Formula & Space group & Case & Theory & Remark & Computed energy band gap [eV] \\
\hline
Li₂GeCl₄ & I4/mmm, no. 139 & - & r²SCAN+rVV10 & - & 1.53 \\
Ag2BiAsSe4 & Imma & at 3 GPa & TASK & doubtful: the gap is so narrow that the bands may be crossed or inverted & 0.11 \\
CdPb₄SSe₄ & I4/m, no. 87 & in the unit cell of MgPb₄SSe₄ & HSE06 & - & 1.26 \\
In₄Al₂N₃As₃ & P3m1, no. 156 & in the unit cell of In₄Ga₂N₃As₃ & r2SCAN & - & 0.00 \\
ZnAl₄As₄S & R3m, no. 160 & biaxially strained by -3.6% in the (0001) plane, cell otherwise fixed & HSE06 & - & 1.77 \\
Cs₃CrO₈ & I-42m, no. 121 & - & RS-DDH & - & 5.23 \\
GeClBr & C2/m & - & HSE06 & - & 3.32 \\
KHgF3 & Pm-3m & - & SCAN & - & 1.10 \\
ZrMo2O8 & C2/m & -0.8% uniaxial strain along [001] & HSE06+D3(BJ) & - & 4.32 \\
Ti₃V₃MoCo & Fmm2, no. 42 & - & HSE06 & - & 0.00 \\
C₄H₄O₂ & P2₁, no. 4 & biaxially strained by +3% in the (001) plane & HSE06+D3 & - & 5.02 \\
In₃Ga₃Sb₅As & Pm, no. 6 & - & HSEsol & - & 0.32 \\